1. indium monoselenide, freestanding sheet, two layers, turned 180°, Se over a hollow: HSEsol electron affinity 4.48 eV